Simulation summary

[r²SCAN+rVV10] Lu-doped m-Hf₀.₅Zr₀.₅O₂ (P21/c), 6.25 cat% Lu, with 1.56% compensating O vacancies, +2% biaxial strain relative to the polar phase's (001) plane, lowest-energy orientation for this phase, one Hf₁₅Zr₁₅Lu₂O₆₃ SQS cell: average QTAIM atomic charge of Lu = 2.20 e, average QTAIM atomic charge of Hf = 2.72 e, average QTAIM atomic charge of Zr = 2.68 e, average QTAIM atomic charge of O = -1.36 e